CuIrCa<sub>4</sub> in #15, neutral Ca<sub>Cu</sub> center, periodic cell with 24 atoms
functional: r²SCAN+SOC
density of states within about 0.4 eV of the Fermi level: 0.620 states/eV per atom

AlCoTi in #107, neutral V<sub>Ti</sub> center, periodic cell with 27 atoms
functional: DFT-HSE06
density of states within about 0.4 eV of the Fermi level: 0.530 states/eV per atom